DFT results

| Formula | System | Method | Remark | Result | experiment |
|---|---|---|---|---|---|
| GaAs(110) with a Pt7Cu overlayer | - | r²SCAN | - | areal energy density of the interface -0.04 J/m2 | - |
| Si(100) with a CaSi overlayer, with segregated B | - | r²SCAN | - | areal energy density of the interface 0.70 J/m2 | - |
| abrupt SiO2/Si(111) interface containing interstitial hydrogen | 1.95×10¹⁴ cm⁻² | HSE | another sort of site lies lower; energies inside the oxide are probably several eV too high; an idealized interface; this method failed its lab check | ΔE (interstitial in Si bulk minus main interface site) 0.37 eV; energy of an interstitial at the interface relative to the main interface site 0.00 eV; interface O-site substitution energy relative to the main interface site -0.68 eV; interstitial site energy in the bulk-like region of SiO2, referenced to the main interfacial site 0.94 eV | - |
| Ga2AsP(100) [P-4m2] [zincblende (110)] grown on K2SiF6(110) [Fm-3m] | - | r2SCAN+rVV10 | - | work of interfacial separation 0.32 J/m2; d_min (film–substrate) 2.17 Å; interface dipole potential step ΔV 1.03 eV | - |
| 3C-SiC(100) with a Pt5Ga3 overlayer | - | r2SCAN with HSE06 band edges | this method failed its lab check | electron barrier height 0.68 eV; hole barrier height 1.54 eV | - |
| bilayer ScOBr | - | r2SCAN+rVV10 | this method failed a lab check: normal stiffness | k_n 38.7 GPa/nm | - |
| Tl(0001) [P63/mmc] grown on ScCl3(0001) [R-3] | - | r2SCAN+rVV10 | this method failed a lab check: work of separation | work of interfacial separation 0.30 J/m2 | - |
| TaIr3(100) [Pm-3m] grown on FeSi(100) [P213] | - | r2SCAN+rVV10 | this method failed a lab check: work of separation | work of interfacial separation 5.17 J/m2 | - |
| BP(100) [F-43m]/ScAlN2(010) [Pmc21] [wurtzite (10-10)] interface | - | r2SCAN+rVV10 with HSE06 band edges | - | valence band offset E_v(film) − E_v(substrate) 2.31 eV; conduction band offset E_c(film) − E_c(substrate) 0.05 eV | - |
| In0.6875Al0.1875Ga0.125As0.0625P0.9375/In0.4375Al0.5625As0.5625P0.4375 heterojunction, (001) orientation, at the in-plane lattice constant of GaAs | - | HSE06 + SOC | - | conduction band offset E_c(second layer) − E_c(first layer) 0.101 eV; valence band offset E_v(first layer) − E_v(second layer) -0.059 eV; computed band gap of the first layer 1.883 eV; computed band gap of the second layer 1.926 eV | - |
| SiGe (Ge fraction 0.15625)/Si0.875Ge0.03125Sn0.09375 heterojunction, (001) orientation, at the in-plane lattice constant of Si | - | HSE06 + SOC | - | conduction band offset E_c(second layer) − E_c(first layer) -0.061 eV; valence band offset E_v(first layer) − E_v(second layer) -0.262 eV; computed band gap of the first layer 1.001 eV; computed band gap of the second layer 0.678 eV | - |
| AlGaN2(0001) with a Sm overlayer | - | r2SCAN with HSE06 band edges | this method failed its lab check; 4f levels left out | electron barrier height 0.31 eV; hole barrier height 3.88 eV | - |
| TiC(100) [Fm-3m] grown on Pt2Si(100) [I4/mmm] | - | r2SCAN+rVV10 | - | work of interfacial separation 2.32 J/m2; d_min (film–substrate) 2.12 Å; work function of the film minus that of the substrate -0.83 eV | - |
| CoPt(101) [P4/mmm] grown on BeO(10-10) [P63mc] | - | r2SCAN+rVV10 | this method failed a lab check: work of separation | work of interfacial separation 1.79 J/m2 | - |
| Ag(111) in contact with C(001) (diamond structure) | - | r2SCAN+rVV10 with HSE06 band edges | - | electron barrier height 4.22 eV | - |
| Pbam Y4C5(010) on Pnma Ca2SiO4(100) | - | r2SCAN+rVV10 | - | d_min (film–substrate) 2.30 Å; interface dipole potential step ΔV 3.05 eV | - |
| vertical HfSeS/MoSe2 heterostructure of monolayers | - | r2SCAN+rVV10 with HSE06 band edges | this method failed a lab check: barrier for holes | valence band offset E_v(bottom layer) − E_v(top layer) 0.502 eV | - |
| SiGe (Ge fraction 0.59375)/Si heterojunction, (001) orientation, at the in-plane lattice constant of Si0.5Ge0.5 | - | HSE06 + SOC | - | conduction band offset E_c(second layer) − E_c(first layer) -0.524 eV; valence band offset E_v(first layer) − E_v(second layer) 0.361 eV; computed band gap of the first layer 0.955 eV; computed band gap of the second layer 0.793 eV | - |
| monolayer SnO in contact with Mo(100) | - | r2SCAN+rVV10 | the sheet didn't stay whole | W_ad (unrelaxed) 2.987 J/m2; interfacial spacing 2.259 Å; WF of the contact 3.906 eV; ΔE_vac on adding the sheet 0.196 eV | - |
| Au(111) in contact with Sr-terminated SrMoO3(001) (cubic perovskite structure) | - | r2SCAN+rVV10 | - | work of separation (WoS) 1.50 J/m2; effective work of adhesion min(W_sep, 2γ_metal) 1.50 J/m2; equilibrium wetting angle θ_eq 77 deg; interfacial separation 2.90 Å | - |
| La0.8Al0.2O1.5/GaN insulator-semiconductor interface | - | r2SCAN with hybrid band edges | a learned potential made the glass; this method failed a lab check: barrier for electrons | conduction band offset E_c(insulator) − E_c(semiconductor) 1.833 eV | - |
| Fddd TiGe2(111) on Pnma LaScO3(111) | - | r2SCAN+rVV10 | this method failed a lab check: work of separation | work of interfacial separation 0.99 J/m2 | - |
| Sc3InN(110) [Pm-3m] grown on Rb2PtS2(011) [Immm] | - | r2SCAN+rVV10 | this method failed a lab check: work of separation | work of interfacial separation 1.28 J/m2 | - |
| GaN(100) [F-43m]/SiC(100) [F-43m] interface, lattice match 2 | - | r2SCAN+rVV10 with HSE06 band edges | this method missed its lab check | conduction band offset E_c(film) − E_c(substrate) 0.47 eV | the interface of SiC with GaN: conduction band offset 0.62 eV (in size, on 6H-SiC, type-II) |